Calculated properties

Compound; Case; Method; Remark; Result
the hcp Ru(0001) / Ir2Si-terminated MnP-type IrSi(101) junction; listed from the bottom up, matched at 12:3 surface cells, strained by up to 2.1%, close-packed rows parallel; r2SCAN; "this method missed its lab check; an idealized interface; it has moments that may be an artifact"; work of adhesion (between the lower Ru and the upper IrSi) 3.83 J/m²
(0001)/(111)-oriented Ru(hcp)/Rh(fcc) interface; bottom layer first, strain at most 0.3%, close-packed rows parallel; PBEsol; "the same calculation in r2SCAN missed its lab check; an idealized interface"; work of adhesion (between the lower Ru and the upper Rh) 5.50 J/m²